First-principles data

Q: What does r2SCAN+U give for FeZnBa₂O₆ (space group Fm3̄m, cubic)?
A: The magnetic polarization J is 0.37 T and the Fermi-level spin polarization is -97 %.

Task: estimate the r2SCAN meta-GGA result for Pt₉RuMn₂ (space group P4/mmm, tetragonal).
Answer: absolute local spin moment on Mn including SOC 4.11 μB, absolute local spin moment on Ru including SOC 2.05 μB and total spin magnetization with SOC 13.10 μB per formula unit

Q: What does r2SCAN meta-GGA give for Co6RhPt (space group P4/mmm)?
A: The minimum Co–Co interatomic distance is 2.56 Å, the shortest Co–Rh distance is 2.56 Å and the shortest Co–Pt distance is 2.57 Å.

Q: What does r2SCAN meta-GGA give for In₁₂YCa₃ (space group P4/mmm, tetragonal)?
A: The unscreened free-carrier plasma energy ħω_p is 6.26 eV, the minimum unscreened plasma energy over polarizations is 5.96 eV, the energy of the lowest-lying plasmon is 11.67 eV, the −ε1/ε2 at 633 nm is 1.5, the solar absorptance of an opaque sample is 20 % and the daylight transmittance of a 10 nm film is 21 %.

Q: What does r2SCAN+rVV10 give for Pt₂Ba₃Sb₃ (space group Cmcm, orthorhombic)?
A: The elastic tensor component C11 is 92.5 GPa, the elastic tensor component C12 is 34.0 GPa, the elastic tensor component C13 is 43.0 GPa, the elastic tensor component C22 is 82.2 GPa, the elastic tensor component C23 is 24.7 GPa and the elastic tensor component C33 is 80.0 GPa.

Q: What does r2SCAN meta-GGA give for CuLa₅ (space group P4/mmm, tetragonal)?
A: The unscreened free-carrier plasma energy ħω_p is 3.06 eV, the minimum unscreened plasma energy over polarizations is 2.00 eV, the energy of the lowest-lying plasmon is 9.49 eV, the −ε1/ε2 at 633 nm is 0.36, the solar absorptance of an opaque sample is 35 % and the daylight transmittance of a 10 nm film is 21 %.

Q: What does r2SCAN meta-GGA give for Cu₄SrSi (space group Cmmm, orthorhombic)?
A: The Bader volume averaged over Sr sites is 17.0 Å^3, the Bader volume averaged over Cu sites is 14.9 Å^3 and the Bader volume averaged over Si sites is 17.5 Å^3.

Q: What does r2SCAN meta-GGA give for Rh₃Mg₂Y (space group P3̄m1, trigonal)?
A: The shortest Mg–Rh distance is 2.62 Å and the shortest Y–Rh distance is 2.77 Å.